H4SnNI3 (space group R3, No. 146)
functional: rVV10
mean electron effective mass: 0.65 m_e

Pt2P3N (space group P21, No. 4)
functional: rSCAN
mean electron effective mass: 0.44 m_e

La2CrMoO8 (space group C2, No. 5)
functional: HSE06
remark: doubtful
mean electron effective mass: 2.20 m_e

Ba2Ag5BiS6 (space group C2/m)
functional: BEEF-vdW
mean electron effective mass: 0.62 m_e

barium hexafluorogermanate (space group Fm-3m, No. 225)
functional: LDA
mean electron effective mass: 0.66 m_e

Sr4CdS5 (space group I4/mmm, No. 139)
functional: HSE06
mean electron effective mass: 0.34 m_e

CaGa2Se4 (space group I422)
functional: LDA
mean electron effective mass: 0.28 m_e

HgBiOS (space group C2)
functional: PBEsol
mean electron effective mass: 0.28 m_e

MgY2SnO6 (space group R-3, No. 148)
functional: PBEsol
mean electron effective mass: 0.43 m_e

LiCuHfBr6 (space group R3, No. 146)
functional: OFR2
remark: doubtful: the cell isn't fully relaxed
mean electron effective mass: 1.56 m_e

K2ScH5 (space group P4/mmm)
functional: LDA
remark: doubtful
mean electron effective mass: 0.91 m_e

K2MgGeSe3S (space group Cm, No. 8)
functional: MS-B86bl
mean electron effective mass: 0.76 m_e